Q: What does unimolecular rate theory on CCSD(T)//PBE0-D3(BJ) give for gaseous RhCl(PF3)2 (10 Pa in 100 Pa of N2) (remark: the same calculation in ωB97M-V missed its lab check on main-group rates; faster routes may be missing)?
A: The upper bound on the total one-step unimolecular decomposition rate constant, as log10(k/s⁻¹), at 100 °C is -11.3, the upper bound on the total one-step unimolecular decomposition rate constant, as log10(k/s⁻¹), at 200 °C is -4.8, the upper bound on the total one-step unimolecular decomposition rate constant, as log10(k/s⁻¹), at 300 °C is -0.6, the upper bound on the total one-step unimolecular decomposition rate constant, as log10(k/s⁻¹), at 400 °C is 2.4 and the temperature where the upper bound to the summed rate of one-step unimolecular decomposition pathways equals 0.01 s⁻¹ is 260 °C.

Q: What does RPBE on rescaled r2SCAN geometries give for a free-standing 0.72 nm thick (100) film of NiAl (Pm-3m) (5 atomic layers, both faces Al-terminated, with 6.1 H atoms/nm² adsorbed in an ordered layer on the top face, 300 K, current along [010]) (remark: not checked against measurements; for the clean film: a slightly lower magnetic state may exist)?
A: The ballistic conductance ratio G/G_clean (same crystallographic direction) is 0.631.